Compound, Functional, Remark, 298 K reaction enthalpy [kJ mol⁻¹]
the gas-phase abstraction Ni(EtCp)2 + OH → Ni(cyclo[C(CH2CH2)CHCHCHCH])(EtCp) + H2O, r2SCAN-D4//ωB97X-D3(BJ), the same calculation in ωB97M-V missed its lab check on transition metals' reaction enthalpies, -109.1